* Zn$_{4}$LaCa$_{2}$Si$_{4}$ (Immm, orthorhombic): r²SCAN electric field gradient V$_{zz}$ at Ca 0.41 ×10²¹ V/m², quadrupole asymmetry parameter for calcium 0.67, modulus of the calcium nuclear quadrupole coupling e²Qq/h 0.403 MHz, highest pure quadrupole resonance frequency of calcium 0.082 MHz, electric field gradient V$_{zz}$ at La -2.81 ×10²¹ V/m², quadrupole asymmetry parameter for lanthanum 0.80
* In$_{2}$CuLa$_{2}$ (C2/m, monoclinic): r²SCAN electric field gradient V$_{zz}$ at Cu 2.67 ×10²¹ V/m², quadrupole asymmetry parameter for copper 0.28, modulus of the copper nuclear quadrupole coupling e²Qq/h 14.2 MHz, highest pure quadrupole resonance frequency of copper 7.20 MHz